Relaxed structures from a DFT study of W on Pd's site at the 1/2⟨110⟩ edge dislocation in Pd (Fm-3m)

They can include metastable forms and reference structures, such as a clean host or a free molecule. Learned potentials proposed many of the starting structures, and made any amorphous part.

The defect in the dipole's cell (Pd743W), relaxed in PBEsol with the first 508 atoms held:
744
Lattice="42.7653 0 0 0.0709 26.8455 2.3746 0 0 9.4982" pbc="T T T"
Pd 19.952 1.072 0.744
Pd 17.099 1.223 0.717
Pd 42.672 1.163 0.729
Pd 2.759 1.301 0.702
Pd 5.615 1.403 0.681
Pd 8.49 1.445 0.675
Pd 11.375 1.429 0.677
Pd 14.242 1.353 0.69
Pd 28.56 7.422 0.691
Pd 31.296 7.415 0.692
Pd 34.032 7.45 0.688
Pd 25.825 7.469 0.686
Pd 36.768 7.527 0.678
Pd 23.094 7.56 0.677
Pd 17.703 7.836 0.699
Pd 2.09 7.926 0.721
Pd 22.799 0.926 0.769
Pd 15.075 7.994 0.783
Pd 4.701 8.055 0.832
Pd 12.482 8.064 0.921
Pd 9.889 8.043 1.013
Pd 7.291 8.064 0.969
Pd 1.243 3.424 1.444
Pd 15.761 3.484 1.424
Pd 4.111 3.552 1.403
Pd 7.01 3.616 1.367
Pd 9.948 3.619 1.358
Pd 12.875 3.589 1.381
Pd 21.464 3.19 1.493
Pd 18.623 3.336 1.463
Pd 27.237 9.691 1.487
Pd 29.941 9.666 1.484
Pd 32.646 9.678 1.485
Pd 35.349 9.732 1.488
Pd 24.538 9.759 1.493
Pd 38.043 9.832 1.492
Pd 21.853 9.876 1.502
Pd 19.187 10.027 1.525
Pd 40.721 9.968 1.505
Pd 0.616 10.122 1.538
Pd 16.535 10.191 1.566
Pd 3.267 10.27 1.586
Pd 5.924 10.349 1.65
Pd 13.882 10.313 1.624
Pd 22.004 16.691 1.582
Pd 0.483 16.94 1.633
Pd 19.348 16.853 1.617
Pd 16.674 16.993 1.633
Pd 3.171 17.056 1.639
Pd 5.872 17.128 1.643
Pd 11.281 17.143 1.644
Pd 13.982 17.092 1.639
Pd 8.577 17.154 1.645
Pd 11.226 10.348 1.686
Pd 8.577 10.352 1.699
Pd 8.475 5.786 1.98
Pd 11.438 5.781 2
Pd 14.426 5.729 2.107
Pd 5.493 5.775 2.059
Pd 39.642 5.413 2.242
Pd 20.17 5.457 2.229
Pd 42.453 5.544 2.21
Pd 17.334 5.599 2.187
Pd 2.546 5.68 2.16
Pd 25.754 5.236 2.28
Pd 22.97 5.331 2.259
Pd 28.608 11.935 2.284
Pd 31.292 11.929 2.282
Pd 25.925 11.978 2.299
Pd 33.977 11.957 2.293
Pd 36.66 12.037 2.307
Pd 23.247 12.076 2.317
Pd 20.579 12.222 2.337
Pd 39.332 12.167 2.324
Pd 41.996 12.32 2.348
Pd 4.317 26.004 2.342
Pd 12.827 26.043 2.337
Pd 7.152 26.075 2.332
Pd 9.99 26.089 2.332
Pd 17.918 12.384 2.362
Pd 1.894 12.47 2.375
Pd 15.253 12.525 2.39
Pd 4.564 12.58 2.404
Pd 7.238 12.622 2.434
Pd 9.909 12.623 2.443
Pd 12.581 12.602 2.422
Pd 20.831 19.043 2.447
Pd 4.473 19.346 2.444
Pd 15.414 19.299 2.449
Pd 7.209 19.397 2.438
Pd 9.945 19.406 2.438
Pd 12.681 19.374 2.441
Pd 21.361 25.654 2.402
Pd 18.509 25.806 2.376
Pd 1.48 25.888 2.362
Pd 15.665 25.943 2.352
Pd 18.136 19.185 2.457
Pd 1.74 19.254 2.455
Pd 9.933 1.444 3.05
Pd 21.734 7.62 3.048
Pd 38.132 7.58 3.047
Pd 40.849 7.706 3.042
Pd 21.376 0.997 3.132
Pd 18.526 1.148 3.105
Pd 1.333 1.235 3.09
Pd 15.671 1.293 3.078
Pd 4.186 1.359 3.065
Pd 7.05 1.432 3.051
Pd 12.811 1.399 3.056
Pd 27.192 7.44 3.064
Pd 29.928 7.414 3.066
Pd 32.664 7.428 3.065
Pd 24.458 7.51 3.056
Pd 35.4 7.484 3.058
Pd 0.767 7.849 3.065
Pd 19.036 7.759 3.056
Pd 16.382 7.917 3.107
Pd 3.401 8 3.143
Pd 24.613 14.282 3.111
Pd 21.947 14.417 3.14
Pd 13.777 8.047 3.224
Pd 40.634 14.519 3.158
Pd 19.286 14.579 3.166
Pd 0.533 14.671 3.181
Pd 16.62 14.729 3.186
Pd 3.207 14.797 3.197
Pd 13.942 14.833 3.203
Pd 5.89 14.87 3.212
Pd 8.575 14.893 3.223
Pd 11.259 14.882 3.219
Pd 3.027 21.535 3.233
Pd 16.91 21.475 3.249
Pd 5.805 21.612 3.218
Pd 8.577 21.646 3.212
Pd 11.348 21.633 3.215
Pd 14.124 21.575 3.226
Pd 5.997 8.076 3.279
Pd 19.713 21.346 3.279
Pd 8.589 8.047 3.383
Pd 11.187 8.053 3.356
Pd 8.476 3.621 3.733
Pd 11.417 3.611 3.74
Pd 17.194 3.412 3.819
Pd 42.581 3.352 3.835
Pd 2.674 3.493 3.799
Pd 14.322 3.546 3.776
Pd 5.555 3.595 3.758
Pd 22.878 3.124 3.88
Pd 20.046 3.261 3.853
Pd 25.887 9.719 3.865
Pd 28.589 9.673 3.86
Pd 31.293 9.667 3.858
Pd 33.998 9.699 3.861
Pd 23.193 9.812 3.871
Pd 36.698 9.776 3.864
Pd 20.518 9.949 3.886
Pd 39.384 9.897 3.871
Pd 42.053 10.044 3.894
Pd 17.86 10.109 3.918
Pd 1.941 10.2 3.935
Pd 23.329 16.611 3.933
Pd 4.595 10.321 3.991
Pd 12.553 10.34 4.032
Pd 15.209 10.262 3.968
Pd 20.678 16.774 3.976
Pd 18.014 16.927 4.001
Pd 41.91 16.87 4
Pd 1.825 17.003 4.012
Pd 15.33 17.049 4.011
Pd 4.52 17.098 4.015
Pd 7.224 17.146 4.019
Pd 12.632 17.124 4.016
Pd 9.929 17.153 4.02
Pd 21.264 23.466 4.046
Pd 18.42 23.614 4.015
Pd 1.553 23.69 3.998
Pd 15.594 23.741 3.99
Pd 4.367 23.796 3.978
Pd 12.782 23.831 3.973
Pd 7.174 23.86 3.968
Pd 9.977 23.872 3.967
Pd 9.901 10.349 4.076
Pd 7.252 10.355 4.055
Pd 6.989 5.788 4.382
Pd 9.954 5.783 4.352
Pd 12.933 5.767 4.423
Pd 4.006 5.738 4.491
Pd 15.892 5.67 4.529
Pd 24.363 5.279 4.645
Pd 21.572 5.391 4.62
Pd 18.758 5.527 4.585
Pd 41.043 5.477 4.601
Pd 1.108 5.613 4.563
Pd 29.95 11.928 4.655
Pd 32.635 11.937 4.661
Pd 24.585 12.019 4.683
Pd 27.267 11.95 4.665
Pd 35.319 11.989 4.675
Pd 21.912 12.145 4.7
Pd 37.998 12.097 4.69
Pd 40.665 12.242 4.71
Pd 19.249 12.303 4.723
Pd 0.562 12.397 4.736
Pd 17.086 25.878 4.738
Pd 2.899 25.951 4.726
Pd 5.735 26.046 4.71
Pd 14.246 25.999 4.718
Pd 8.571 26.089 4.706
Pd 11.409 26.073 4.708
Pd 3.228 12.533 4.763
Pd 16.587 12.46 4.75
Pd 5.901 12.609 4.794
Pd 8.574 12.625 4.817
Pd 11.244 12.617 4.81
Pd 13.917 12.572 4.78
Pd 22.162 18.965 4.8
Pd 19.489 19.117 4.83
Pd 0.378 19.195 4.834
Pd 16.778 19.246 4.829
Pd 3.105 19.305 4.824
Pd 14.048 19.342 4.819
Pd 5.841 19.377 4.815
Pd 8.577 19.406 4.812
Pd 11.313 19.395 4.813
Pd 19.934 25.73 4.764
Pd 5.615 1.403 5.43
Pd 8.49 1.445 5.424
Pd 11.375 1.429 5.426
Pd 14.242 1.353 5.44
Pd 28.56 7.422 5.44
Pd 31.296 7.415 5.441
Pd 34.032 7.45 5.437
Pd 25.825 7.469 5.435
Pd 36.768 7.527 5.427
Pd 23.094 7.56 5.426
Pd 39.493 7.641 5.417
Pd 20.381 7.686 5.423
Pd 17.703 7.836 5.448
Pd 42.196 7.776 5.423
Pd 22.799 0.926 5.518
Pd 19.952 1.072 5.493
Pd 17.099 1.223 5.466
Pd 42.672 1.163 5.478
Pd 2.759 1.301 5.452
Pd 2.09 7.926 5.47
Pd 15.075 7.994 5.532
Pd 25.949 14.239 5.47
Pd 23.279 14.343 5.501
Pd 20.617 14.498 5.528
Pd 41.965 14.597 5.545
Pd 4.701 8.055 5.581
Pd 1.869 14.739 5.564
Pd 17.954 14.658 5.551
Pd 4.548 14.841 5.579
Pd 15.282 14.788 5.569
Pd 7.233 14.886 5.593
Pd 9.917 14.891 5.597
Pd 12.601 14.864 5.586
Pd 18.308 21.413 5.638
Pd 1.634 21.482 5.619
Pd 15.515 21.529 5.611
Pd 4.417 21.579 5.599
Pd 7.191 21.635 5.588
Pd 9.963 21.645 5.587
Pd 12.735 21.609 5.594
Pd 7.291 8.064 5.718
Pd 12.482 8.064 5.67
Pd 21.126 21.276 5.673
Pd 9.889 8.043 5.763
Pd 7.01 3.616 6.116
Pd 9.948 3.619 6.107
Pd 12.875 3.589 6.13
Pd 21.464 3.19 6.242
Pd 18.623 3.336 6.212
Pd 1.243 3.424 6.193
Pd 15.761 3.484 6.173
Pd 4.111 3.552 6.153
Pd 27.237 9.691 6.236
Pd 29.941 9.666 6.233
Pd 32.646 9.678 6.234
Pd 35.349 9.732 6.237
Pd 24.538 9.759 6.242
Pd 38.043 9.832 6.241
Pd 21.853 9.876 6.251
Pd 19.187 10.027 6.274
Pd 40.721 9.968 6.254
Pd 0.616 10.122 6.287
Pd 16.535 10.191 6.316
Pd 3.267 10.27 6.336
Pd 22.004 16.691 6.331
Pd 5.771 23.834 6.346
Pd 8.575 23.873 6.341
Pd 11.379 23.858 6.343
Pd 5.924 10.349 6.399
Pd 11.226 10.348 6.435
Pd 13.882 10.313 6.373
Pd 8.577 10.352 6.448
Pd 0.483 16.94 6.382
Pd 19.348 16.853 6.366
Pd 16.674 16.993 6.382
Pd 3.171 17.056 6.388
Pd 5.872 17.128 6.392
Pd 11.281 17.143 6.393
Pd 13.982 17.092 6.388
Pd 8.577 17.154 6.395
Pd 19.839 23.541 6.404
Pd 2.961 23.748 6.362
Pd 17.005 23.681 6.376
Pd 14.187 23.792 6.355
Pd 8.475 5.786 6.729
Pd 11.438 5.781 6.749
Pd 5.493 5.775 6.808
Pd 17.334 5.599 6.937
Pd 2.546 5.68 6.909
Pd 14.426 5.729 6.856
Pd 25.754 5.236 7.029
Pd 22.97 5.331 7.008
Pd 39.642 5.413 6.991
Pd 20.17 5.457 6.978
Pd 42.453 5.544 6.959
Pd 28.608 11.935 7.033
Pd 31.292 11.929 7.031
Pd 25.925 11.978 7.048
Pd 33.977 11.957 7.042
Pd 36.66 12.037 7.057
Pd 23.247 12.076 7.066
Pd 20.579 12.222 7.086
Pd 39.332 12.167 7.073
Pd 41.996 12.32 7.097
Pd 17.918 12.384 7.111
Pd 1.894 12.47 7.124
Pd 15.253 12.525 7.139
Pd 18.509 25.806 7.125
Pd 1.48 25.888 7.111
Pd 15.665 25.943 7.102
Pd 4.317 26.004 7.091
Pd 12.827 26.043 7.086
Pd 7.152 26.075 7.082
Pd 9.99 26.089 7.081
Pd 4.564 12.58 7.153
Pd 7.238 12.622 7.183
Pd 9.909 12.623 7.192
Pd 12.581 12.602 7.171
Pd 20.831 19.043 7.196
Pd 18.136 19.185 7.206
Pd 1.74 19.254 7.204
Pd 4.473 19.346 7.193
Pd 15.414 19.299 7.198
Pd 7.209 19.397 7.187
Pd 9.945 19.406 7.187
Pd 12.681 19.374 7.19
Pd 21.361 25.654 7.152
Pd 1.333 1.235 7.839
Pd 15.671 1.293 7.827
Pd 4.186 1.359 7.814
Pd 7.05 1.432 7.799
Pd 9.933 1.444 7.799
Pd 12.811 1.399 7.805
Pd 27.192 7.44 7.813
Pd 29.928 7.414 7.815
Pd 32.664 7.428 7.814
Pd 24.458 7.51 7.805
Pd 35.4 7.484 7.807
Pd 21.734 7.62 7.797
Pd 38.132 7.58 7.796
Pd 40.849 7.706 7.791
Pd 0.767 7.849 7.814
Pd 19.036 7.759 7.804
Pd 21.376 0.997 7.88
Pd 18.526 1.148 7.854
Pd 16.382 7.917 7.856
Pd 3.401 8 7.892
Pd 24.613 14.282 7.861
Pd 21.947 14.417 7.889
Pd 40.634 14.519 7.907
Pd 19.286 14.579 7.915
Pd 0.533 14.671 7.93
Pd 16.62 14.729 7.935
Pd 3.207 14.797 7.946
Pd 13.777 8.047 7.973
Pd 5.997 8.076 8.028
Pd 13.942 14.833 7.953
Pd 5.89 14.87 7.961
Pd 8.575 14.893 7.972
Pd 11.259 14.883 7.968
Pd 19.713 21.346 8.029
Pd 3.027 21.535 7.982
Pd 16.91 21.475 7.998
Pd 5.805 21.612 7.967
Pd 8.577 21.646 7.961
Pd 11.348 21.633 7.964
Pd 14.124 21.575 7.975
Pd 8.589 8.047 8.132
Pd 11.187 8.053 8.105
Pd 2.674 3.493 8.548
Pd 14.322 3.546 8.525
Pd 5.555 3.595 8.507
Pd 8.476 3.621 8.482
Pd 11.417 3.611 8.489
Pd 22.878 3.124 8.629
Pd 20.046 3.261 8.602
Pd 17.194 3.412 8.568
Pd 42.581 3.352 8.584
Pd 25.887 9.719 8.614
Pd 28.589 9.673 8.609
Pd 31.293 9.667 8.607
Pd 33.998 9.699 8.61
Pd 23.193 9.812 8.62
Pd 36.698 9.776 8.613
Pd 20.518 9.949 8.635
Pd 39.384 9.897 8.62
Pd 42.053 10.044 8.642
Pd 17.86 10.109 8.667
Pd 1.941 10.2 8.684
Pd 4.595 10.321 8.74
Pd 15.209 10.262 8.717
Pd 23.329 16.611 8.682
Pd 20.678 16.774 8.725
Pd 18.014 16.927 8.75
Pd 41.91 16.87 8.749
Pd 1.553 23.69 8.748
Pd 15.594 23.741 8.739
Pd 4.367 23.796 8.727
Pd 12.782 23.831 8.722
Pd 7.174 23.86 8.717
Pd 9.977 23.872 8.716
Pd 9.901 10.349 8.825
Pd 12.553 10.34 8.781
Pd 7.252 10.355 8.804
Pd 1.825 17.003 8.761
Pd 15.33 17.049 8.76
Pd 4.52 17.098 8.764
Pd 7.224 17.146 8.768
Pd 12.632 17.124 8.765
Pd 9.929 17.153 8.769
Pd 21.264 23.466 8.795
Pd 18.42 23.614 8.764
Pd 6.989 5.788 9.131
Pd 9.954 5.783 9.101
Pd 4.006 5.738 9.24
Pd 12.933 5.767 9.172
Pd 18.758 5.527 9.334
Pd 1.108 5.613 9.312
Pd 15.892 5.67 9.278
Pd 24.363 5.279 9.394
Pd 21.572 5.391 9.368
Pd 41.043 5.477 9.35
Pd 29.95 11.928 9.404
Pd 32.635 11.937 9.41
Pd 24.585 12.02 9.431
Pd 27.267 11.95 9.414
Pd 35.319 11.989 9.424
Pd 21.912 12.145 9.449
Pd 37.998 12.097 9.438
Pd 40.665 12.242 9.459
Pd 19.249 12.303 9.472
Pd 0.562 12.397 9.485
Pd 3.228 12.533 9.512
Pd 16.587 12.46 9.499
Pd 5.901 12.609 9.543
Pd 13.917 12.572 9.529
Pd 22.162 18.965 9.549
Pd 19.934 25.73 9.513
Pd 17.086 25.878 9.487
Pd 2.899 25.951 9.474
Pd 5.735 26.046 9.459
Pd 14.246 25.999 9.467
Pd 8.571 26.089 9.455
Pd 11.409 26.073 9.457
Pd 8.574 12.625 9.566
Pd 11.244 12.617 9.559
Pd 19.489 19.117 9.579
Pd 0.378 19.195 9.583
Pd 16.778 19.246 9.578
Pd 3.105 19.305 9.573
Pd 14.048 19.342 9.568
Pd 5.841 19.377 9.564
Pd 8.577 19.406 9.561
Pd 11.313 19.395 9.562
Pd 39.493 7.641 10.166
Pd 20.381 7.686 10.172
Pd 42.196 7.776 10.172
Pd 25.949 14.239 10.219
Pd 23.279 14.343 10.25
Pd 20.617 14.498 10.277
Pd 41.965 14.597 10.294
Pd 1.869 14.739 10.313
Pd 17.954 14.658 10.3
Pd 4.548 14.841 10.328
Pd 15.282 14.788 10.318
Pd 7.233 14.886 10.342
Pd 9.917 14.891 10.346
Pd 12.601 14.864 10.335
Pd 4.417 21.579 10.348
Pd 7.191 21.635 10.337
Pd 9.963 21.645 10.336
Pd 12.735 21.609 10.343
Pd 21.126 21.276 10.422
Pd 18.308 21.413 10.386
Pd 1.634 21.482 10.368
Pd 15.515 21.529 10.36
Pd 2.961 23.748 11.111
Pd 17.005 23.681 11.125
Pd 5.771 23.834 11.095
Pd 14.187 23.792 11.104
Pd 8.575 23.873 11.09
Pd 11.379 23.858 11.092
Pd 19.839 23.541 11.153
Pd 28.477 0.745 0.803
Pd 31.317 0.734 0.809
Pd 25.64 0.808 0.791
Pd 34.15 0.784 0.804
Pd 36.986 0.887 0.783
Pd 39.826 1.017 0.756
Pd 29.902 2.947 1.543
Pd 27.098 2.982 1.536
Pd 32.708 2.965 1.541
Pd 35.517 3.037 1.529
Pd 24.288 3.065 1.518
Pd 38.332 3.146 1.506
Pd 41.161 3.28 1.477
Pd 24.655 16.544 1.529
Pd 27.312 16.481 1.462
Pd 35.269 16.512 1.516
Pd 37.923 16.64 1.571
Pd 40.578 16.796 1.612
Pd 28.67 18.779 2.131
Pd 31.271 18.769 2.121
Pd 33.863 18.747 2.238
Pd 28.528 5.184 2.292
Pd 31.3 5.177 2.292
Pd 34.073 5.216 2.285
Pd 36.853 5.3 2.269
Pd 26.079 18.771 2.257
Pd 36.461 18.842 2.364
Pd 23.477 18.884 2.386
Pd 39.098 18.992 2.441
Pd 24.22 25.51 2.43
Pd 35.701 25.481 2.443
Pd 38.549 25.603 2.415
Pd 41.4 25.746 2.386
Pd 41.786 19.132 2.461
Pd 27.085 25.413 2.453
Pd 29.964 25.381 2.459
Pd 32.843 25.373 2.496
Pd 38.401 0.946 3.142
Pd 41.247 1.088 3.117
Pd 27.285 14.216 3.078
Pd 29.956 14.196 3.059
Pd 32.628 14.198 3.073
Pd 35.303 14.251 3.102
Pd 37.972 14.368 3.13
Pd 29.902 0.729 3.18
Pd 27.064 0.766 3.17
Pd 32.733 0.761 3.19
Pd 35.564 0.83 3.169
Pd 24.222 0.86 3.155
Pd 22.557 21.204 3.324
Pd 37.323 21.163 3.342
Pd 40.189 21.295 3.292
Pd 0.237 21.423 3.258
Pd 25.487 21.083 3.416
Pd 34.352 21.075 3.439
Pd 28.488 21.049 3.518
Pd 31.479 21.056 3.512
Pd 28.638 16.475 3.81
Pd 31.286 16.464 3.806
Pd 25.694 3.016 3.902
Pd 28.497 2.963 3.916
Pd 31.302 2.955 3.917
Pd 34.114 3 3.911
Pd 36.927 3.093 3.894
Pd 39.745 3.21 3.866
Pd 25.983 16.501 3.87
Pd 33.941 16.475 3.86
Pd 36.597 16.57 3.92
Pd 39.249 16.719 3.968
Pd 41.489 23.557 4.025
Pd 27.035 23.227 4.13
Pd 30.017 23.202 4.147
W 32.898 23.186 4.136
Pd 24.132 23.32 4.086
Pd 35.708 23.281 4.104
Pd 38.629 23.414 4.058
Pd 32.564 18.735 4.547
Pd 29.969 18.78 4.481
Pd 38.248 5.354 4.632
Pd 27.374 18.764 4.559
Pd 27.141 5.205 4.662
Pd 29.913 5.177 4.668
Pd 32.686 5.193 4.664
Pd 35.463 5.255 4.654
Pd 24.782 18.813 4.703
Pd 35.155 18.782 4.676
Pd 42.824 25.819 4.748
Pd 37.772 18.915 4.785
Pd 40.437 19.063 4.83
Pd 31.455 25.35 4.826
Pd 28.541 25.383 4.827
Pd 34.229 25.401 4.824
Pd 25.653 25.453 4.816
Pd 37.107 25.531 4.8
Pd 22.789 25.579 4.791
Pd 39.972 25.672 4.772
Pd 28.621 14.202 5.439
Pd 31.291 14.194 5.437
Pd 28.481 0.742 5.548
Pd 25.644 0.805 5.537
Pd 36.984 0.886 5.529
Pd 39.822 1.015 5.503
Pd 33.966 14.216 5.461
Pd 36.639 14.3 5.49
Pd 39.303 14.442 5.518
Pd 31.312 0.743 5.563
Pd 34.154 0.793 5.558
Pd 41.601 21.36 5.648
Pd 24.009 21.136 5.737
Pd 35.889 21.09 5.749
Pd 38.772 21.225 5.684
Pd 32.913 21.047 5.824
Pd 26.985 21.051 5.846
Pd 29.959 21.034 5.895
Pd 41.16 3.279 6.225
Pd 27.311 16.479 6.211
Pd 29.962 16.47 6.173
Pd 32.613 16.461 6.204
Pd 27.098 2.981 6.285
Pd 29.901 2.951 6.292
Pd 32.708 2.975 6.286
Pd 35.518 3.04 6.278
Pd 24.289 3.064 6.267
Pd 38.333 3.146 6.255
Pd 24.655 16.544 6.278
Pd 35.271 16.506 6.265
Pd 37.923 16.639 6.32
Pd 40.578 16.796 6.361
Pd 37.196 23.342 6.444
Pd 22.696 23.39 6.44
Pd 40.062 23.485 6.412
Pd 0.139 23.626 6.386
Pd 28.504 23.206 6.506
Pd 31.475 23.205 6.47
Pd 34.294 23.239 6.45
Pd 25.579 23.261 6.482
Pd 28.669 18.771 6.88
Pd 31.269 18.766 6.872
Pd 28.528 5.184 7.041
Pd 31.299 5.179 7.042
Pd 34.074 5.218 7.035
Pd 36.854 5.299 7.019
Pd 33.864 18.742 6.984
Pd 26.079 18.769 7.006
Pd 36.46 18.834 7.115
Pd 23.478 18.884 7.135
Pd 41.397 25.745 7.134
Pd 39.098 18.99 7.189
Pd 41.786 19.132 7.21
Pd 27.094 25.408 7.195
Pd 29.98 25.372 7.206
Pd 32.841 25.414 7.24
Pd 24.222 25.509 7.178
Pd 35.687 25.474 7.193
Pd 38.541 25.598 7.157
Pd 27.286 14.215 7.827
Pd 29.955 14.196 7.808
Pd 32.628 14.197 7.822
Pd 29.895 0.733 7.93
Pd 27.06 0.767 7.92
Pd 32.734 0.754 7.933
Pd 35.57 0.832 7.918
Pd 24.222 0.86 7.903
Pd 38.404 0.948 7.892
Pd 41.247 1.089 7.865
Pd 35.304 14.248 7.851
Pd 37.972 14.367 7.879
Pd 40.188 21.294 8.041
Pd 0.235 21.424 8.009
Pd 22.56 21.204 8.075
Pd 37.336 21.158 8.086
Pd 31.429 21.037 8.247
Pd 25.493 21.082 8.167
Pd 34.412 21.057 8.156
Pd 28.481 21.042 8.259
Pd 36.923 3.088 8.642
Pd 39.744 3.21 8.615
Pd 25.983 16.5 8.62
Pd 28.637 16.475 8.56
Pd 31.285 16.462 8.554
Pd 33.942 16.47 8.608
Pd 25.694 3.017 8.652
Pd 28.501 2.959 8.664
Pd 31.306 2.951 8.665
Pd 34.111 2.996 8.658
Pd 36.597 16.567 8.67
Pd 39.249 16.718 8.717
Pd 24.137 23.319 8.836
Pd 35.769 23.284 8.849
Pd 38.632 23.413 8.807
Pd 41.484 23.557 8.774
Pd 27.035 23.224 8.877
Pd 29.967 23.204 8.897
Pd 32.887 23.21 8.884
Pd 29.969 18.781 9.233
Pd 32.564 18.733 9.29
Pd 27.372 18.764 9.31
Pd 27.142 5.204 9.411
Pd 29.914 5.174 9.417
Pd 32.686 5.19 9.414
Pd 35.462 5.252 9.403
Pd 38.247 5.353 9.381
Pd 35.155 18.78 9.428
Pd 24.781 18.812 9.452
Pd 37.771 18.914 9.535
Pd 22.791 25.578 9.539
Pd 39.972 25.672 9.521
Pd 42.822 25.818 9.496
Pd 40.436 19.064 9.58
Pd 28.525 25.386 9.578
Pd 31.406 25.376 9.604
Pd 34.272 25.426 9.596
Pd 25.654 25.452 9.564
Pd 37.123 25.534 9.551
Pd 28.621 14.203 10.189
Pd 31.291 14.193 10.186
Pd 33.966 14.215 10.211
Pd 36.639 14.302 10.24
Pd 39.303 14.442 10.268
Pd 38.762 21.229 10.44
Pd 41.596 21.361 10.399
Pd 24.013 21.136 10.487
Pd 35.873 21.103 10.5
Pd 29.966 21.044 10.646
Pd 32.926 21.014 10.562
Pd 27 21.054 10.604
Pd 29.963 16.473 10.923
Pd 32.612 16.456 10.953
Pd 0.138 23.625 11.134
Pd 25.581 23.262 11.234
Pd 37.194 23.347 11.213
Pd 22.697 23.389 11.188
Pd 40.061 23.487 11.166
Pd 28.503 23.213 11.276
Pd 31.471 23.191 11.32
Pd 34.289 23.229 11.29
